{"compound": "CdMn3Se2Te2", "space_group": "R3m", "system": "on the lattice of CdZn3Se2Te2", "method": "PBEsol+DMFT", "largest lasting moment of a d shell in the paramagnet [μB]": 4.801, "largest instantaneous moment of a d shell [μB]": 4.822}
{"compound": "MnFe6Ge", "space_group": "P-6m2", "system": "+3.6% uniaxial strain along [11-20]", "method": "PBEsol+DMFT", "largest lasting moment of a d shell in the paramagnet [μB]": 3.103, "largest instantaneous moment of a d shell [μB]": 3.378}